We ran r2SCAN on Ba6Al12O23(O2) (space group C2) and found that its theoretical band gap is 4.8 eV.